{"compound": "NaIr₂Si₂", "space_group": "I4/mmm", "method": "DFT-r2SCAN", "energy above competing phases [meV/atom]": -44, "states at Fermi level [per eV per atom]": 0.45}
{"compound": "MgPd6HgB", "space_group": "F-43m", "method": "a learned potential, quasi-harmonic to first order, on a structure that the potential relaxed and DFT didn't", "thermal expansion along c at 300 K by a learned potential [10⁻⁶/K]": 11.0}
{"compound": "Au₅Cd", "space_group": "P3₁12", "system": "no spin", "method": "DFT-r2SCAN", "density [g/cm³]": 17.00, "cohesive energy [eV/atom]": 3.13, "states at Fermi level [per eV per atom]": 0.269}
{"compound": "ThPb₃", "space_group": "Pm-3m", "method": "DFT-r2SCAN", "net magnetic moment [μB per atom]": 0.00}